Simulation summary

| formula | system | method | remark | min. O-Cu interatomic distance, d_min [Å] | mean QTAIM charge of the O solute atoms [e] | average volume of the Voronoi polyhedra around the O solute atoms [Å^3] |
|---|---|---|---|---|---|---|
| O at the asymmetric 35.4° grain boundary (1 -4 1)/(-11 -4 5) (Σ27) in fcc Cu | lowest-energy solute arrangement identified, 4.92 per nm² | r2SCAN | the solute changed the boundary's structure; a lower structure may exist | 1.95 | -1.11 | 9.8 |